Calculated properties

Formula  Symmetry  Functional  Remark  Mixing enthalpy with respect to F-43m SiGe and F-43m SiC [meV/atom]
Si2GeC  P-4m2  AM05  doubtful: the cell and its end members may not have kept one structure  406.9